DFT results

Within r²SCAN, a (0001) film of MgAg3Zn3 (about 9 Å thick (on the ordered crystal's own axes), with Hg for the outermost Ag) is found to have a work function of 4.29 eV.